Calculated properties

Calculations on a surface O atom (bonded to 4 La; 0.9 Å below the adsorbate-free surface's top heavy atom; one of 3 alike) beside reacted hexafluorobutadiene (split into 3 × F (on La) and C4F3 (on La and O)) on bare hexagonal La2O3(0001) surface (θ = 0.83 nm⁻²) with r2SCAN+rVV10 (remark: other products may be lower) yield a d_min(O–La) of 2.33 angstrom and a largest bond length d(O–La) of 2.59 angstrom.